Computed values

Calculations on the W/S/W sandwich with bcc (110) leads and an S coverage of 7 atoms/nm² (listed in order from bottom to top, close-packed rows aligned in plane) with r²SCAN (remark: an idealized interface) yield a mean Bader charge of the interlayer's S atoms of -0.97 e and a shortest S-W distance of 2.37 Å.